Calculated properties

monoclinic MgHg3S2Te2 (space group #6) by HISS+SOC -> m_e* 0.09 m_0
tetragonal Li2GaScO4 (space group #82) by LDA+U -> m_e* 0.55 m_0
NaCaScF6 (space group P3) by vdW-DF-cx (remark: doubtful) -> m_e* 5.26 m_0
CsAlH4 (space group F-43m) by DFT (LDA) -> m_e* 0.66 m_0
orthorhombic K2LiBi (space group #63) by DFT-r2SCAN -> m_e* 0.14 m_0
rhombohedral Ba2AuO2Br (space group #166) by BEEF-vdW -> m_e* 0.75 m_0
InAlGa2S6 (space group Cm) by DFT (LDA) -> m_e* 0.18 m_0
monoclinic Ge6S2SeTe3 (space group #12) by DFT-r2SCAN (remark: doubtful: the gap is so narrow that the bands may be inverted) -> m_e* 0.06 m_0
Mg4TaVAs6 (space group Cm) by DFT-PBEsol -> m_e* 0.84 m_0
triclinic Si2MoWO10 (space group #2) by DFT-PBEsol (remark: doubtful) -> m_e* 1.08 m_0
rhombohedral Ag3VS3Se (space group #160) by rMS-RPBEl (remark: doubtful) -> m_e* 4.56 m_0
rhombohedral Na2SrGeBr6 (space group #146) by DFT-PBEsol -> m_e* 1.11 m_0